Computed values

formula; symmetry; theory; remark; energy of mixing from Al2S2Se and Al2S2Te in the C2/m structure [meV/atom]
Al4S4TeSe; #8; DFT-LDA; doubtful: it includes the strain energy of another functional's geometry; 6.381